First-principles data

r²SCAN run on amorphous In-Ga oxide (In:Ga = 1:1), O atom (bonded to 3 In and 1 Ga; 3.30 Å from the defect) at an O vacancy holding one H (charge +1; as H on metal; the missing O was bonded to 1 In and 2 Ga; nearest metals Ga at 1.8 Å, Ga at 2.2 Å, In at 2.5 Å, Ga at 2.8 Å and In at 3.6 Å) (remark: not checked against measurements; a learned potential made the glass; without the cell's charged background, about 0.2 eV higher per unit of positive charge; with the core hole its sign may differ) finished: O 1s binding energy shift in the initial-state approximation, relative to the O mean in the pristine film = -0.36 eV, initial-state O 1s core-level shift (CLS) from the same atom's binding energy in the pristine structure = -0.03 eV
r²SCAN+rVV10 run on amorphous Ta2O5 with 4.7 OH per nm², H2O adsorbed on a full inhibitor layer of acetylacetone (enol) (bound by Hacac + OH* → C5H7O2* + H2O; 3.1 per nm²), 1.27 nm² cell (remark: this method missed its lab check on layers' densities and losses; one patch of a glass that a learned potential made; the slab has a lower form) finished: E_ads of the molecule (negative = bound) = -0.56 eV
DD-r²SCAN run on diamond cubic silicon (Fd-3m), C–Cu defect pair (C_Si–Cu_i), spin-polarized, total moment 0 μB at charge state +1 and 1 μB at charge state 0 (remark: one charge is never the lowest (negative U); the pair isn't bound at some charges) finished: (+/0) thermodynamic transition level above the valence band edge = 0.92 eV, (+/0) thermodynamic transition level below the conduction band edge = 0.23 eV
LAK on r²SCAN geometries run on amorphous In-Ga-Zn-O (In:Ga:Zn = 3:1:2), O atom (bonded to 1 In, 1 Ga and 2 Zn; 3.58 Å from the defect) at interstitial H (charge -1; as H on metal; nearest metals In at 1.7 Å, Ga at 1.9 Å, Zn at 2.9 Å, Ga at 3.0 Å and Ga at 3.2 Å) (remark: such values missed their lab check; a learned potential made the glass; usually not the lowest form at this charge) finished: nuclear quadrupole coupling constant C_Q of ¹⁷O = -2.93 MHz